crystal, symmetry, functional, E_form [eV per atom]
K2SnTe3, C2/m, r²SCAN, -0.75
tetragonal K2SrRu2O7, I4/mmm, r²SCAN, -1.75
monoclinic LaMoN3, Cm, r²SCAN, -1.09
triclinic Gd4MgMnCr2O12, P-1, r²SCAN+U, -3.14